DFT results

Crystal	Symmetry	System	Theory	Remark	Result
trigonal YAl2Si2	P-3m1	(11-20) face, t_film = 10.4 Å	DFT (PBEsol)	-	electronic density of states at the Fermi level N(E_F) 0.288 states/eV per atom
orthorhombic PtNiSi2	Pmn21	(010) face, t_film = 5.4 Å	DFT (PBE)	-	electronic density of states at the Fermi level N(E_F) 0.689 states/eV per atom
hexagonal NbSSe	P63mc	two-dimensional crystal, 3L	PBE+D3(BJ)	-	electronic density of states at the Fermi level N(E_F) 0.985 states/eV per atom
orthorhombic PtNiGeSi	Pmn21	(010) face, t_film = 10.8 Å	WC	-	electronic density of states at the Fermi level N(E_F) 0.345 states/eV per atom
orthorhombic NiSi (nickel monosilicide)	Pmmn	-	DFT (PBEsol)	-	electronic density of states at the Fermi level N(E_F) 0.272 states/eV per atom; ⟨v_F⟩ 5.844 10⁵ m/s
monoclinic FeNbSe4	Cm	two-dimensional crystal, 3L	DFT (LDA)	doubtful	electronic density of states at the Fermi level N(E_F) 0.346 states/eV per atom
rhombohedral TlGaTeS	R3m	two-dimensional crystal, 2L	r2SCAN+SOC	-	electronic density of states at the Fermi level N(E_F) 0.154 states/eV per atom
trigonal HfSeTe	P3m1	two-dimensional crystal, 1L	PBE+D3(BJ)	-	electronic density of states at the Fermi level N(E_F) 0.266 states/eV per atom
HfTiN2	P-3m1	(10-10) surface, 8.0 Å film	DFT (PBE)	-	electronic density of states at the Fermi level N(E_F) 0.414 states/eV per atom
InBP2	R3m	-	DFT (PBE)	-	electronic density of states at the Fermi level N(E_F) 0.062 states/eV per atom
orthorhombic CoNiB2	Pmn21	(100) face, t_film = 5.9 Å	DFT (PBEsol)	-	electronic density of states at the Fermi level N(E_F) 0.629 states/eV per atom
1T-platinum diselenide	-	two-dimensional crystal, 3L	DFT (LDA)	-	electronic density of states at the Fermi level N(E_F) 0.202 states/eV per atom
rhombohedral ScNbC2	R-3m	-	rev-vdW-DF2	-	electronic density of states at the Fermi level N(E_F) 0.157 states/eV per atom; ⟨v_F⟩ 5.520 10⁵ m/s
tetragonal RuCoGa2	P4/mmm	(110) face, t_film = 8.2 Å	DFT (PBEsol)	-	electronic density of states at the Fermi level N(E_F) 0.963 states/eV per atom
Mg3Cd	P63/mmc	(0001) surface, 5.1 Å film	DFT (PBEsol)	doubtful	electronic density of states at the Fermi level N(E_F) 0.468 states/eV per atom
CaZrSi2	-	(010) slab, thickness: approx. 8 Å, indexing: ordered cell, substitution: La for outermost Ca	revPBE	doubtful	electronic density of states at the Fermi level N(E_F) 0.872 states/eV per atom
monoclinic CuNi2I6	C2/m	two-dimensional crystal, 1L	PBE+D3(BJ)	not the ground state	electronic density of states at the Fermi level N(E_F) 0.636 states/eV per atom; spin polarization ratio near the Fermi energy 51.09 %; maximum atom-resolved spin moment 1.152 μ_B
fcc cobalt	-	(110) face, t_film = 5.0 Å	DFT (PBE)	-	electronic density of states at the Fermi level N(E_F) 1.160 states/eV per atom; spin polarization ratio near the Fermi energy -70.08 %; maximum atom-resolved spin moment 1.863 μ_B
monoclinic TiSnSe4	P2/m	two-dimensional crystal, 2L	PBE+D3(BJ)	doubtful	electronic density of states at the Fermi level N(E_F) 0.218 states/eV per atom
monoclinic ordered PtGe0.5Si0.5	P21/m	(010) face, t_film = 7.3 Å	DFT (PBE)	doubtful	electronic density of states at the Fermi level N(E_F) 0.355 states/eV per atom
Sn3SiGeC3	P3m1	sheet, 2 layers	rev-vdW-DF2	-	electronic density of states at the Fermi level N(E_F) 0.193 states/eV per atom
rhombohedral Ni2O3 (nickel sesquioxide)	R-3c	-	DFT (r2SCAN)	-	electronic density of states at the Fermi level N(E_F) 0.311 states/eV per atom; spin polarization ratio near the Fermi energy 100 %; maximum atom-resolved spin moment 0.962 μ_B
orthorhombic PtNiGe2	Pmn21	-	DFT (PBE)	-	electronic density of states at the Fermi level N(E_F) 0.312 states/eV per atom
rhombohedral MgPb	R-3m	(10-10) face, t_film = 9.3 Å	DFT (r2SCAN)	doubtful	electronic density of states at the Fermi level N(E_F) 0.312 states/eV per atom
hexagonal silver(I) oxide	-	(10-11) face, t_film = 12.1 Å	DFT (PBE)	-	electronic density of states at the Fermi level N(E_F) 0.699 states/eV per atom
orthorhombic Ta2NbGe6	C222	-	PW91	-	electronic density of states at the Fermi level N(E_F) 0.435 states/eV per atom
LuS	P63/mmc	(10-10) surface, 18.8 Å film	vdW-DF2	doubtful	electronic density of states at the Fermi level N(E_F) 0.686 states/eV per atom
rhombohedral SbGaSe2Te	R3m	two-dimensional crystal, 2L	r2SCAN+D3(BJ)	-	electronic density of states at the Fermi level N(E_F) 0.145 states/eV per atom
WC-type molybdenum mononitride	P-6m2	(11-20) face, t_film = 7.2 Å	DFT (PBE)	doubtful	electronic density of states at the Fermi level N(E_F) 0.764 states/eV per atom
TaMoCN	P3m1	(11-20) surface, 5.9 Å film	revPBE	doubtful	electronic density of states at the Fermi level N(E_F) 0.374 states/eV per atom
gamma-TiCu	P4/nmm	-	DFT (PBE)	-	electronic density of states at the Fermi level N(E_F) 0.617 states/eV per atom; ⟨v_F⟩ 3.895 10⁵ m/s
monoclinic Ir2Al9	P21/c	(001) face, t_film = 13.1 Å	DFT (PBE)	-	electronic density of states at the Fermi level N(E_F) 0.334 states/eV per atom